Calculated properties

Crystal & Space group & Method & Result \\
\hline
PbTcI6 & No. 12 & r2SCAN+rVV10 & largest spin moment within a sphere 2.27 μB \\
Sn4(C2O4)(PO4)2 & No. 14 & DFT-r2SCAN & bulk modulus 19 GPa \\
ScZrPTe & No. 160 & DFT-r2SCAN & permittivity at 633 nm (ε1) 3.6; permittivity at 633 nm (ε2) 9.8 \\
C11H7Br2N5O6 & No. 2 & r2SCAN+rVV10 & nearest neighbours (H–N) 1.01 Å; nearest neighbours (H–O) 1.03 Å; nearest neighbours (C–H) 1.08 Å; nearest neighbours (C–O) 1.22 Å; nearest neighbours (O–N) 1.22 Å; nearest neighbours (C–N) 1.30 Å \\
Ba5In2Al3Sn & No. 187 & DFT-r2SCAN & formation energy -0.53 eV per atom \\
CsNbMoO6 & No. 143 & DFT-r2SCAN & mean Bader basin volume (Cs) 36.9 Å³; mean Bader basin volume (Nb) 9.6 Å³; mean Bader basin volume (Mo) 8.9 Å³; mean Bader basin volume (O) 16.3 Å³ \\
TiVRu & P3m1 & DFT-r2SCAN & calculated band gap 0.00 eV \\
Ca2Zn3Al4Sn & No. 115 & DFT-r2SCAN & mean Bader charge (Ca) 1.37 e; mean Bader charge (Zn) -1.36 e; mean Bader charge (Al) 0.67 e; mean Bader charge (Sn) -1.36 e \\